At the r2SCAN+rVV10 level, a suspended 6-cation-layer-thick TiO2 membrane cut parallel to the (001) plane of anatase (I41/amd) (at +2% biaxial strain, bare) (remark: not checked against measurements; these methods wrongly put other TiO2 phases below rutile) shows an energy relative to the bulk rutile (P42/mnm) phase without strain of 453.3 meV per cation and an energy of the equally strained crystal that it was cut from relative to the bulk rutile (P42/mnm) phase without strain of 22.2 meV per cation.